Q: What does CCSD(T)//ωB97X-D3(BJ) give for the gas-phase ion-pair formation e⁻ + GaMe2Br → GaMeBr⁺ + CH3⁻ + e⁻ (remark: not checked against measurements)?
A: The thermochemical threshold energy at 0 K is 10.03 eV.